crystal, space group, system, functional, remark, mean free path below which phonons carry 50% of the heat [nm]
ZnInGaO4, R3m, "Mg on Ga's site, ordered model, charge -1, no free-carrier scattering, 1e20 defects/cm³, 300 K, relaxation-time approximation", r2SCAN + T-matrix and Boltzmann transport, "this method missed its lab check on dopants that give free carriers; the defect's scattering is probably a little low; the real, disordered material conducts heat much less well", 160